Computed values

| compound | symmetry | case | theory | result | observed |
|---|---|---|---|---|---|
| zinc-blende HgSe | F-43m | (110) surface, 17.4 Å film | DFT-HSE06 | calculated band gap 0.73 eV | bulk HgSe (F-43m): band gap 0.0 eV (zero-gap material) |
| monoclinic MoSi₆W₂ | C2/m | (100) facet, 7.8 Å thin film | DFT-PBEsol | work function 4.51 eV | - |
| tetragonal ordered Ca₂Si₀.₅Ge₀.₅ | P4/mmm | (101) facet, 8.2 Å thin film | DFT-PBEsol | surface energy 0.54 J/m2 | - |
| IrCo4 | C2/m | (001) surface, 10.7 Å film | DFT-PBE | work function 4.44 eV | - |